Computed values

According to HSE06 on r2SCAN+rVV10 geometries, wz-GaN with a cation-site Sc concentration of 25% ((0001) film at +3% biaxial strain, one quasi-random Ga36Sc12N48 cell) (remark: this method missed its lab check) has a computed Eg (counting any defect levels) of 3.16 eV.
At the r2SCAN+rVV10 level, wurtzite ZnO alloyed with Li and Sc at 8.33% and 8.33% of the cation sites, respectively (stress-free, one quasi-random Zn40Li4Sc4O48 cell) shows a mean BEC of O perpendicular to c of -2.07 e and a mean Born dynamical charge of O along [0001] or [001] (c axis) of -2.12 e.
According to r2SCAN+rVV10, the band of the antisymmetric N-C stretch of CH3 bonded to N (mixed with the rock of CH3 bonded to N; one mode per cell) at the reacting site after the step N-H* + HfCp(NMe2)3 → N-Hf(C5H5)(NMe2)2* + HNMe2 on β-Si3N4(0001) with 6.0 NH2 and 6.0 NH per nm² (1.5 nm² cell) (remark: such values missed their lab check in r2SCAN+rVV10; the product may have lower forms) has a harmonic wavenumber of 1163 cm-1.
At the ωB97M-V/SMD//B3LYP-D4 level, the intermediate in the aqueous cleavage of the Ge-Si bond of GeH2(SiH3)-SiH3 (a cluster model of SiGe) by HF with H3O⁺ (3 further explicit waters, etchant at 1 mol/L, its parts already together, direct path with no adduct; at this point: with the bond broken and a new group on the center) shows a Wiberg bond order (WBO) of the germanium–silicon bond to the leaving group of 0.08, an IAO charge on the central Ge atom of 0.67 e, a leaving-silicon IAO charge of -0.28 e and a WBI(Ge–F, new bond) of 0.50.